{"formula": "K2TlNpO5", "sg": "Immm", "xc": "r²SCAN", "me* [m_0]": 26.00}
{"formula": "orthorhombic Li1 Na1 S1", "sg": "Pnma", "xc": "r²SCAN", "me* [m_0]": 0.35}
{"formula": "Ra2Cu(PO4)2", "sg": "C2/m", "xc": "r²SCAN", "me* [m_0]": 18.00}
{"formula": "orthorhombic Ba1 Be1 N4 Th2", "sg": "Cmcm", "xc": "r²SCAN", "me* [m_0]": 0.54}